{"formula": "Pd3In2", "sg": "I4/mmm", "case": "lattice parameters set to Pd3Al2 values", "xc": "DFT-PBEsol", "wavenumber of the lowest-lying optical phonon at the Brillouin zone centre (negative if imaginary) [cm^-1]": 130.4}
{"formula": "TiCo2Ge", "sg": "Fm-3m", "case": "+2% biaxial strain in the (110) plane", "xc": "PET-OMat-S (machine-learned potential)", "wavenumber of the lowest-lying optical phonon at the Brillouin zone centre (negative if imaginary) [cm^-1]": 178.3}